Simulation summary

Crystal, Space group, Theory, Cell volume per atom [Å3/atom]
PtIr, "R3̄m, #166", r²SCAN, 15